Q: What does HSE06 give for vacant O site in amorphous In–Ta oxide (In:Ta = 5:1) (average of 3 O sites with 3 nearest-neighbor In) (remark: a learned potential made the glass; probably too shallow; leaves out levels buried in the valence band; some of its traps are shallow in r2SCAN, and may ionise in a larger cell)?
A: The filled KS defect level vs. CBM, q = 0 is -1.43 eV.